{"formula": "Mg4RhNi", "sg": "P4/mmm", "xc": "PET-OMat-S (machine-learned potential)", "modulus of rigidity (Hill average) [GPa]": 38.71, "E_VRH [GPa]": 95.79, "c11 [GPa]": 117.7, "c12 [GPa]": 53.74, "c13 [GPa]": 44.36, "c33 [GPa]": 62.24}